First-principles data

[HSE06//r2SCAN+rVV10] hydroxylated wurtzite ZnO(0001) with 5.6 bridging OH per nm², after replacing 0.9 OH per nm² by Br, 1.08 nm² cell (remark: a rebuilt layer, which a real surface needn't reach; the polar slab has an unscreened field): valence-band maximum (VBM) of the upper half-slab on the absolute vacuum scale = -5.85 eV, E_LUMO − E_vac for the upper half of the slab = -2.95 eV